Calculated properties

With LAK on r2SCAN geometries, we obtain for an O atom (neighbours Ga at 1.82 Å (which has 3 O), Ga at 1.85 Å (4 O), Zn at 1.97 Å (4 O); 2.85 Å from the defect) at an O vacancy (charge +1; the missing O was bonded to 1 In, 1 Ga and 1 Zn; nearest metals Ga at 1.7 Å, Zn at 2.1 Å, In at 2.4 Å, Zn at 3.0 Å and Ga at 3.5 Å) in non-crystalline InGaZnO₄ (remark: not checked against measurements; a learned potential made the glass; this form is never the stable one in HSE06) a ¹⁷O isotropic hfcc of -42.3 MHz, an oxygen-17 principal hyperfine parameter A of smallest magnitude of -32.4 MHz, a ¹⁷O hyperfine principal value (intermediate in magnitude) of -32.5 MHz and an oxygen-17 principal hyperfine parameter A of largest magnitude of -62.0 MHz.